A surface Ru atom (bonded to 9 Ru, and to C of the adsorbate; level with the adsorbate-free surface's top heavy atom; one of 3 alike) beside the adsorbed product of the step GaMe3 → GaMe2* + Me* on bare Ru(0001) slab (adsorbed at an areal density of 0.99/nm²) was studied in r²SCAN ΔSCF on r²SCAN+rVV10 geometries (remark: its lab check passed, but had no case like this; the product may have lower forms), where its Ru 3d5/2 core-level binding energy (CLBE, Fermi-level reference, aligned to one measured peak) equals 279.78 eV, its Ru 3d5/2 relative binding energy (substrate line set to zero) equals -0.21 eV, its initial-state component of the Ru 3d5/2 binding energy shift with respect to the substrate line equals -0.16 eV and its relaxation contribution to the Ru 3d5/2 chemical shift with respect to the substrate peak equals -0.05 eV.